According to DFT (LDA), Ga$_{3}$IrNb$_{2}$ (R$\bar{3}$m) has a DOS within ~0.2 eV of E$_{F}$ of 0.577 states/eV per atom.
At the HSE06+D3 level, carbonyl sulfide (R3m) (under biaxial strain of +1% in the (10$\bar{1}$0) plane) (remark: doubtful) shows a harmonic mean of the directional hole effective masses of 4.103 m0.
At the DFT-HSE06 level, α-MnMoO4-type chromium vanadate (at p = 3 GPa) shows a total magnetic moment per atom of 0.50 μB per atom.
At the SOGGA level, N$_{3}$Ta$_{2}$Ti$_{2}$ (I4/mmm) shows a heat of formation of -1.50 eV/atom.